Formula, Case, Theory, Remark, ¹⁷O quadrupole coupling C_Q (eQV_zz/h) [MHz]
amorphous InGaZnO4 (a-InGaZnO4), "O atom (bonded to 2 In, 1 Ga and 1 Zn; 3.70 Å from the defect) at interstitial H (charge -1; as H on metal; nearest metals Ga at 1.6 Å, Zn at 2.0 Å, Ga at 2.8 Å, In at 3.0 Å and Ga at 3.3 Å)", LAK on r2SCAN geometries, such values missed their lab check; a learned potential made the glass; usually not the lowest form at this charge; includes a lasting rearrangement of the glass, 2.07